r2SCAN run on hexagonal IrSrGe (space group P-6m2, hexagonal) finished: magnitude of the Ir quadrupole coupling constant = 267 MHz, maximum iridium nuclear quadrupole resonance (NQR) frequency = 133 MHz